β-SnSe (Cmcm), -1.5% biaxial strain in the (010) plane by LAK (remark: doubtful: the gap is so narrow that the bands may be inverted) → directional harmonic mean hole mass ⟨1/mh*⟩⁻¹ 0.112 mₑ; vs experimental value: unstrained SnSe (orthorhombic, Pnma): hole mass = 0.15 m_e (density-of-states)
LaY3Pt4Bi4 (Cm) by PET-OMAD-S (machine-learned potential) → ΔHf -1.0 eV atom⁻¹